Task: estimate the DFT-HSE06 result for the magnesium titanium oxide Mg3Ti9O20 (P1, no. 1).
Answer: theoretical smallest valence-to-conduction band separation at the same k-point 0.94 eV

Task: estimate the r2SCAN+rVV10 result for the silver gold fluoride AgAu2F8 (P-1, no. 2).
Answer: theoretical smallest valence-to-conduction band separation at the same k-point 0.76 eV and theoretical band gap with SOC 0.64 eV

Task: estimate the DFT-HSE06 result for the thallium technetium bromide Tl2TcBr6 (Fm-3m, no. 225).
Answer: theoretical smallest valence-to-conduction band separation at the same k-point 2.44 eV

Q: What does GW (G0W0@r2SCAN) give for Ga2GeO5 (Pnnm, no. 58)?
A: The theoretical smallest valence-to-conduction band separation at the same k-point is 5.36 eV, the spectral weight of the quasiparticle peak at the VBM is 0.78, the quasiparticle renormalization factor Z at the CBM is 0.85, the theoretical band gap with SOC is 5.36 eV and the theoretical min. direct gap (incl. SOC) is 5.36 eV.

Q: What does DFT-HSE06 give for Ca2AgPuO6 (C2/m)?
A: The theoretical smallest valence-to-conduction band separation at the same k-point is 1.73 eV.

Q: What does DFT-r2SCAN give for HfVRhAl intermetallic (F-43m, no. 216)?
A: The theoretical smallest valence-to-conduction band separation at the same k-point is 0.72 eV and the theoretical band gap with SOC is 0.55 eV.

Task: estimate the DFT-HSE06 result for the silver bismuth fluoride Ag4BiF7 (C2/m, no. 12).
Answer: theoretical smallest valence-to-conduction band separation at the same k-point 3.14 eV, theoretical band gap with SOC 2.50 eV and theoretical min. direct gap (incl. SOC) 3.08 eV

Task: estimate the DFT-HSE06 result for Ca2SF2 (P-3m1).
Answer: theoretical smallest valence-to-conduction band separation at the same k-point 4.78 eV and theoretical band gap with SOC 4.73 eV